## corundum-type Ga<sub>2</sub>O<sub>3</sub>, point defect C<sub>O</sub>, charge -1, 1 unpaired electron
DFT (r2SCAN) results
smallest eigenvalue of the on-site force-constant matrix of C: 9.9 eV/Å²
on-site force constant of C along the intermediate principal axis: 21.2 eV/Å²
maximum principal value of the onsite force-constant tensor Φ<sub>ii</sub> of the carbon atom: 27.4 eV/Å²

## otherwise H-covered Ge(001)-2×1, reaction Br* + H* → HBr(g) (recombinative desorption) at facing atoms of two dimer rows (Ge-Br and Ge-H), 2.56 nm² cell
r2SCAN+rVV10 results
remark: this method missed its lab check on barriers; a spin crossing wasn't calculated; its electronic state is in doubt
reverse activation energy from the adsorbed products: 0.00 eV
E<sub>a</sub>,overall incl. desorption (largest energy increase from any state to a later one): 2.58 eV

## rhombohedral LiNbO<sub>3</sub> (R3c, No. 161), point defect Pd<sub>Nb</sub>
hybrid DFT (HSE06) results
remark: a charge may not be stable
luminescence band width at 300 K for capture of a hole by the defect with charge -2: 0.74 eV

## wurtzite GaN, Mn<sub>Ga</sub>–Zn<sub>Ga</sub> pair, charge -1, spin 2, about Cs symmetry, nucleus: Ga with 4 N at 1.92 to 1.96 Å, 3.16 Å from the atom with the most spin, mean of 2 alike
hybrid DFT (HSE06) results
remark: the isotropic part lacks core polarization
smallest-magnitude principal value of the ⁶⁹Ga hyperfine tensor: 8.91 MHz
⁶⁹Ga A-tensor eigenvalue of intermediate magnitude: 9.77 MHz
largest-magnitude principal value of the ⁶⁹Ga hyperfine tensor: 11.5 MHz

## bare monoclinic-phase HfO<sub>2</sub> (-111) substrate, surface Hf atom (bonded to 6 O, and to Se of the adsorbate; 1.3 Å below the adsorbate-free surface's top heavy atom; one of 2 alike) beside reacted H2Se (split into HSe (on Hf) and H (on O)), coverage 0.76 per nm²
HSE06 ΔSCF on r2SCAN+rVV10 geometries results
remark: its lab check passed, but had no case like this; its calibration, in a metal, may not carry over; other products may be lower; less sure for a transition metal in a compound
BE(Hf 4f7/2) relative to E<sub>vac</sub> of the surface prior to adsorption (single-line experimental calibration): 21.54 eV

## gas-phase dissociative ionization e⁻ + SbCl<sub>3</sub>(py) → SbCl<sub>2</sub>(py) + Cl⁺ + 2 e⁻, py: pyridine
CCSD(T)//ωB97X-D3(BJ) results
remark: not checked against measurements
reaction threshold energy from thermochemistry at 0 K: 16.36 eV

## In-Ga-Zn oxide (amorphous, 3:1:1 metal atomic ratio), H atom (neighbours Zn at 1.66 Å (which has 4 O), In at 2.15 Å (5 O), In at 2.36 Å (5 O); nearest O at 2.42 and 2.47 Å) at an O vacancy with one H 2.9 Å away (charge 0; as H on metal; the missing O was bonded to 2 In, 1 Ga and 1 Zn; the metals nearest to the vacant site are Ga at 1.6 Å, In at 2.2 Å, In at 2.3 Å, Zn at 2.4 Å and Ga at 3.2 Å)
HSE06 on r2SCAN geometries results
remark: not checked against measurements; a learned potential made the glass; the structure isn't a minimum in HSE06; it may ionize in a larger cell; this form is never the stable one in HSE06
A<sub>iso</sub>(¹H): 47.4 MHz
¹H hyperfine interaction along the principal axis of weakest coupling: 45.7 MHz
¹H hyperfine coupling tensor principal component (intermediate in magnitude): 46.0 MHz
principal value of A(¹H) with the largest magnitude: 50.5 MHz

## gas-phase protolysis Rh(CH2CHCHCH2)Cp + CH3C(O)OH → Rh(CH2CHCHCH2)(CH3C(O)O) + CpH
transition-state theory with Eckart tunneling on ωB97M-V//ωB97X-D3(BJ) results
remark: this method missed its lab check on rates
base-10 logarithm of the high-pressure-limit probability of reaction per collision at 100 °C: -22.0
base-10 logarithm of the high-pressure-limit probability of reaction per collision at 200 °C: -18.7
base-10 logarithm of the high-pressure-limit probability of reaction per collision at 300 °C: -16.5
base-10 logarithm of the high-pressure-limit probability of reaction per collision at 400 °C: -14.9

## P63mc 4H-SiC with 0.781% substitution of C by In (3.8×10²⁰ cm⁻³), periodic array of neutral dopants, site beside 4 Si (hexagonal), at the undoped r2SCAN lattice, site symmetry 3m
DFT (r2SCAN) results
remark: not checked against measurements; another form is close in energy, and other methods may prefer it
average linear lattice strain if the cell were allowed to relax: 0.287 %
c-axis lattice strain upon cell relaxation: 0.349 %
strain ⊥ c expected on cell optimisation: 0.255 %
doping-induced linear strain coefficient β (ε = βN): 7.58 Å3
calculated ΔE<sub>g</sub> from dopant-induced strain only: -0.004 eV

## In-Ga-Zn oxide (amorphous, 1:3:6 metal atomic ratio), O atom (bonded to 1 In, 2 Ga and 1 Zn at 1.90 to 2.18 Å), defect-free, quenched sample 5
DFT (r2SCAN) results
remark: such values missed their lab check; a learned potential made the glass
¹⁷O NMR quadrupolar coupling parameter C_Q: -1.93 MHz
electric field gradient asymmetry parameter: 0.57

## bixbyite In<sub>2</sub>O<sub>3</sub> (Ia-3, No. 206), Ga<sub>In</sub>–Mo<sub>In</sub> pair, charge +3, on the In site with 6 O at 2.13 to 2.23 Å, atom: Ga with 5 O at 1.94 to 2.06 Å, part of the defect
PBEsol ΔSCF on r2SCAN geometries results
remark: such values missed their lab check, which had only other elements
Ga 2p core-level shift with respect to Ga_In in the 0 charge state: 1.07 eV

## CO* on Al/Ir-terminated IrAl(110) precovered with 6.8 Al(CH<sub>3</sub>)/nm², 1.02 nm² cell
rev-vdW-DF2 results
shortest C–Ir bond length between adsorbate and surface: 1.86 Å
d(C–O) in the adsorbate: 1.17 Å

## adsorbed NO on Ru(0001) bearing 1.3 preadsorbed 1,5-cyclooctadiene (cod) molecules per nm², 1.59 nm² cell, cod: 1,5-cyclooctadiene
r2SCAN+rVV10//rev-vdW-DF2 results
remark: the same calculation in rev-vdW-DF2 missed its lab check on clean surfaces
ΔE<sub>ads</sub> (negative for stable adsorption): -3.03 eV

## vitreous Na<sub>2</sub>Si<sub>2</sub>O<sub>5</sub>, reaction Na-O + NH3 → Na-NH2 + H-O of one molecule with one Na-O bond, at the bond with the lowest transition state found
r2SCAN on r2SCAN+rVV10 geometries results
remark: barely checked against measurements; a learned potential made the glass; probably about 0.2 eV too low, to judge by coupled cluster on molecules; the search is unsure in glasses with a metal
barrier to reaction from the molecule's energetically most favourable state beside the bond: 0.99 eV

## an extra Mn atom in hydrogenated amorphous silicon nitride (SiN:H) with 20% H, mean over cells' lowest sites
PBEsol on r2SCAN geometries results
remark: not checked against measurements; the glass is a bond-switching model; the guest binds to a flaw of the glass in some cells
E(+2/0) - E<sub>VBM</sub>: 1.31 eV

## SiH<sub>3</sub>N(CH<sub>3</sub>)<sub>2</sub> adsorbed at 8.1 CO nm⁻² precoverage on the Si-terminated tetragonal MoSi<sub>2</sub>(112) surface, 1.24 nm² cell
rev-vdW-DF2 results
remark: the surface itself rearranges; the layer rearranges into a lower form than its reference; the layer has a lower arrangement that the search missed; may include a further rebuilding of the surface
q<sub>Bader</sub>(ads): 0.14 e
adsorption-induced work function change: -0.28 eV
harmonic ν<sub>max</sub> of the adsorbate: 3021 cm⁻¹